Simulation summary

HSE06 on r²SCAN+rVV10 geometries gives a polar o-phase (Pca21) Hf₀.₅Zr₀.₅O₂ (100) film with 6 layers of metal ions and vacuum on both sides (polar axis c, Hf and Zr in alternate planes, with 1 HF taken up on each face per 26 Å² cell) (remark: not checked against measurements) a specific surface energy (mean of both faces, relative to the crystal and free HF at 0 K) of 0.08 J/m^2, an energy above the monoclinic bulk (space group P21/c), with HF referenced to the free molecule at 0 K of 88.7 meV per cation, an energy of the parent bulk crystal relative to the bulk monoclinic (P21/c) phase of 66.5 meV per cation and an energy of adsorption on the initially bare film, per HF (negative when energetically favoured) of -2.173 eV.

LDA on r²SCAN+rVV10 geometries gives a free-standing (100) film of 6 cation layers cut from monoclinic (P21/c) HfO2 (with 1 × (3 O replaced by 2 N) on each face per 27 Å² cell) (remark: not checked against measurements) a specific surface energy (mean of both faces, relative to the crystal and free NH3 and H2O at 0 K) of 4.91 J/m^2, a total energy referenced to the monoclinic (P21/c) bulk crystal and isolated NH₃ and H₂O at T = 0 K of 1390.3 meV per cation, a substitution energy relative to the bare film per 3 O replaced with 2 N, with NH₃ as reactant and H₂O as product (negative if favourable) of 4.887 eV and an absolute vacuum-level difference between the two surfaces of 0.10 eV.

LDA on r²SCAN+rVV10 geometries predicts that a free-standing (100) slab of antipolar orthorhombic (Pbca) ZrO₂ with 6 cation layers (indexed on a 10.1 × 5.3 × 5.1 Å cell, with 1 × (O replaced by 2 Cl) on each face per 27 Å² cell) (remark: not checked against measurements) has a specific surface energy (mean of both faces, relative to the crystal and free HCl and H2O at 0 K) of 0.90 J/m^2, a total energy referenced to the monoclinic (P21/c) bulk crystal and isolated HCl and H₂O at T = 0 K of 275.5 meV per cation, an energy of the parent bulk crystal relative to the bulk monoclinic (P21/c) phase of 26.4 meV per cation, a reaction energy relative to the bare film per O replaced by 2 Cl, consuming HCl and releasing H₂O (negative if favorable) of -1.761 eV and an absolute vacuum-level difference between the two surfaces of 0.00 eV.